Calculated properties

| formula | symmetry | case | functional | remark | result |
|---|---|---|---|---|---|
| the reaction CCCCC* → CCCC* + C* on Ni/Si-terminated NiSi(111) | - | - | rev-vdW-DF2 | the surface itself rearranges | length of the breaking C-C bond at the TS 1.97 Å; transition-state imaginary-mode wavenumber with immobile slab atoms, sign dropped 349 1/cm; net QTAIM charge on the adsorbate in the transition state -4.35 e; change in forward activation energy on including zero-point energy -0.08 eV |
| gaseous MoO(OEt) | - | name: ethoxooxomolybdenum | PBE0-D3(BJ)//ωB97X-D3(BJ) | the doublet is spin-contaminated, so the true gap may differ much | doublet–quartet electronic energy gap (ED − EQ) 0.59 eV |
| hydroxylated monoclinic HfO2(-111), with 2.3 terminal OH and 2.3 bridging OH per nm² | - | surface O atom (bonded to 3 Hf, and to Zn of the adsorbate; 1.6 Å below the adsorbate-free surface's top heavy atom) beside intact adsorbed ZnEt2, coverage 0.76 per nm² | r2SCAN on r2SCAN+rVV10 geometries | - | Bader charge on O in the ground state -1.34 e; final-state partial charge on O from Bader analysis, including the charge of the core hole -0.83 e |
| alpha-quartz SiO2 | P3_221 | phosphorus-phosphorus pair (P_Si–P_Si), charge +1, spin 1/2, about C1 symmetry, nucleus: P with 4 O at 1.56 to 1.93 Å, part of the defect and with the most spin | DD-PBE0 on HSE06 geometries | this charge is never the stable one | Voronoi spin population of the atom 0.551 electrons |